Simulation summary

Crystal; Symmetry; Method; Theoretical band gap [eV]
MgZnTe2; P3m1; PBE0@PBE; 2.8